At the r2SCAN+U level, CuCoScF7 (space group P-1) shows a density of 4.11 g/cc and a formation energy ΔEcp relative to the most competing phases of 40 meV per atom.